DFT results

compound & space group & system & functional & work function [eV] \\
\hline
As$_{3}$CoFe$_{2}$Ta$_{2}$Ti & Imm2 & (100)-oriented surface, treated as non-magnetic & r2SCAN & 4.08 \\
Mg6AgGa3 & P21/m & (113) surface & r2SCAN & 3.84 \\
NiRuSb6 & Pn-3 & (100) surface, no spin & r2SCAN & 4.58 \\
Be$_{4}$Ni$_{5}$Si$_{2}$ & Immm & (100)-oriented surface, treated as non-magnetic & r2SCAN & 4.97 \\
fluorite-type platinum dialuminide & - & (111)-oriented surface & r2SCAN & 4.19 \\
ZrHg2 & P4/mmm & (100) surface & r2SCAN & 3.75 \\
Ac3Cu4Ge4 & Immm & (114) surface & r2SCAN & 3.38 \\
PdSeTa$_{7}$ & P4/nmm & (001)-oriented surface & rev-vdW-DF2 & 4.02 \\
NbSe$_{2}$Te$_{2}$ & C2/c & (011)-oriented surface & r2SCAN+rVV10 & 4.41 \\
η-AuSn$_{4}$ & Ccce & (010)-oriented surface & r2SCAN & 4.05 \\
Ti2ReTl & P4/nmm & (001) surface & r2SCAN+rVV10 & 3.98 \\
InTh5Te4 & Pmma & (100) surface & r2SCAN+rVV10 & 2.94 \\